First-principles data

| Formula | Space group | Case | Method | Remark | Surface energy [J/m2] |
|---|---|---|---|---|---|
| Ti2Ag5 | I4/mmm | (110) surface, 6.1 Å film | SevenNet-0 (machine-learned potential) | - | 1.09 |
| Ba2Au6AgZn | C2/m | (010) surface, 6.9 Å film | HSE12s | doubtful: it includes the strain energy of another functional's geometry | 0.53 |